Task: estimate the M08-SO result for monoclinic ZrTiS₄ (P2/m, monoclinic) (+3% biaxial strain parallel to (100), zero out-of-plane strain).
Answer: calculated band gap 3.77 eV

Q: What does r²SCAN give for tetragonal V₂MnPd₉ (P4/mmm, tetragonal)?
A: The c13 is 141.3 GPa, the c33 is 228.2 GPa, the c44 is 102.8 GPa, the largest atomic spin magnetic moment is 4.316 Bohr magnetons, the Poisson's ratio from the Hill-averaged bulk and shear moduli is 0.312 and the longitudinal sound velocity vl (polycrystalline) is 5.069 km s⁻¹.

Q: What does TPSS give for hexagonal Mn₂B₃ (P6₃/mmc, hexagonal)?
A: The calculated band gap is 0.00 eV.

Task: estimate the GGA-PBEsol result for monoclinic ThSnSe₃ (P2₁/m, monoclinic).
Answer: shear sound speed (polycrystalline) 1.959 km s⁻¹ and θD^el 215.6 K

Task: estimate the GGA-PBEsol result for FePt2Ni (P2/m).
Answer: total magnetic moment per atom 1.07 μ_B/atom

Q: What does PET-OMAD-S (machine-learned potential) give for Ta2ZrTiSi4 (Pm)?
A: The lowest optical phonon frequency at Γ (imaginary shown as negative) is 115.1 cm⁻¹.

Task: estimate the r²SCAN result for MnPt7 (I4/mmm) (+1.5% uniaxial strain along [110], other dimensions held).
Answer: D(E) averaged from about 0.2 eV below to about 0.2 eV above EF 0.988 states/eV per atom, spin polarization near EF 15.37 %, largest atomic spin magnetic moment 4.091 Bohr magnetons, energy difference ΔE with respect to the unstrained lattice 3.695 meV atom⁻¹ and uniaxial stress σ (positive in tension) 5.175 GPa

Q: What does r²SCAN+rVV10 give for monoclinic Na₂InNiF₈ (P2/m, monoclinic) (remark: doubtful)?
A: The conduction-band effective mass is 5.60 m_e.

Task: estimate the PET-OMat-S (machine-learned potential) result for monoclinic La₄PdPS₂ (P2/m, monoclinic).
Answer: lowest optical phonon frequency at Γ (imaginary shown as negative) 64.66 cm⁻¹

Task: estimate the r²SCAN result for trigonal Ga₄NAsSb₂ (P3m1, trigonal).
Answer: V/N 22.8 A^3/atom

Task: estimate the HSEsol result for Sc2TaCo (Imm2) (+1% biaxial strain in the (010) plane).
Answer: D(E) averaged from about 0.2 eV below to about 0.2 eV above EF 0.454 states/eV per atom, mean carrier speed at the Fermi energy 4.593 10⁵ m/s, energy difference ΔE with respect to the unstrained lattice 3.041 meV atom⁻¹ and mean in-plane stress σ∥ (positive = tensile) 2.715 GPa

Q: What does optPBE-vdW give for V4CrS4 (I4/m)?
A: The formation energy is -0.92 eV atom⁻¹.

Q: What does HSE give for monoclinic MgIn₂Se₂Te₂ (C2, monoclinic) (-2.4% (001) biaxial strain)?
A: The conduction-band effective mass is 0.18 m_e.

Q: What does GGA-PBEsol give for tetragonal TaNi₄Al₅ (P4/mmm, tetragonal) (+1% (001) biaxial strain)?
A: The D(E) averaged from about 0.2 eV below to about 0.2 eV above EF is 0.404 states/eV per atom, the energy difference ΔE with respect to the unstrained lattice is 1.209 meV atom⁻¹ and the mean in-plane stress σ∥ (positive = tensile) is 1.937 GPa.

Q: What does PBEsol+DMFT give for hexagonal WNbS₄ (P6̄m2, hexagonal)?
A: The largest long-lived d-shell local moment in the paramagnetic state is 0.233 Bohr magnetons, the max. instantaneous d moment is 1.690 Bohr magnetons and the quasiparticle mass enhancement 1/Z is 1.135.

Task: estimate the GGA-PBEsol result for orthorhombic Sr₄PdAu₃ (Pmm2, orthorhombic).
Answer: formation energy -0.69 eV atom⁻¹

Task: estimate the PET-OMAD-S (machine-learned potential) result for rhombohedral InAlTe₂ (R3̄m, rhombohedral).
Answer: θD^el 208.9 K

Q: What does WC give for tetragonal Na₂SrSnSe₄ (I4̄2m, tetragonal)?
A: The formation energy is -1.14 eV atom⁻¹.

Q: What does GGA-PBEsol give for chalcopyrite ZnGeP₂ (+3% [110] uniaxial strain, lateral dimensions fixed)?
A: The calculated band gap is 0.96 eV.
As measured, unstrained ZnGeP2 (chalcopyrite, I-42d) has a band gap of 2.2 eV (298 K).

Q: What does LDA give for Au3Ge (Pmmn)?
A: The V/N is 17.0 A^3/atom.

Q: What does r²SCAN give for trigonal BaMnOsO₆ (P312, trigonal) (-1.5% (0001) biaxial strain)?
A: The V/N is 14.2 A^3/atom.

Task: estimate the r²SCAN result for Cs3ReO4 (I-42m).
Answer: formation energy -1.79 eV atom⁻¹

Task: estimate the r²SCAN-L result for tetragonal Pt₂Si.
Answer: formation energy -0.64 eV atom⁻¹
As measured, it has a formation enthalpy of -213 kJ/mol (298 K).

Task: estimate the GGA-PBEsol result for Ca2La3YO8 (Amm2).
Answer: median optical transition energy 7.236 eV

Task: estimate the MACE-MPA-0 (machine-learned potential) result for orthorhombic WIr₅Pd₂ (Fmmm, orthorhombic).
Answer: V/N 14.7 A^3/atom

Q: What does LDA give for monoclinic PO₂ (P2₁/c, monoclinic)?
A: The direction-averaged hole mass mh (harmonic mean) is 1.762 m_e.

Task: estimate the r²SCAN result for tetragonal Co₂AgCu (P4mm, tetragonal).
Answer: V/N 12.7 A^3/atom

Task: estimate the r²SCAN result for ZrMoCN (R3m) (at 12 GPa).
Answer: D(E) averaged from about 0.2 eV below to about 0.2 eV above EF 0.343 states/eV per atom and mean carrier speed at the Fermi energy 5.334 10⁵ m/s

Task: estimate the r²SCAN result for CdSb2 (Pa-3).
Answer: formation energy 0.14 eV atom⁻¹

Task: estimate the GGA-PBEsol result for tetragonal Be₂Hg₂ZnTe₅ (I4̄m2, tetragonal).
Answer: ρ_calc 6.677 g/cc, ⟨dNN⟩ 2.587 Å, unit-cell edge length a 4.247 Å, c-axis lattice parameter 30.95 Å and mean distance d_avg of the 4 nearest atoms from the Be site 2.487 Å

Task: estimate the HSE result for MAX-phase Ti₂GaN (+1.6% [11̄00] uniaxial strain, lateral dimensions fixed).
Answer: calculated band gap 0.00 eV

Q: What does HSE give for tetragonal VCrPt₆ (P4/mmm, tetragonal) (-0.75% (001) biaxial strain)?
A: The V/N is 14.7 A^3/atom.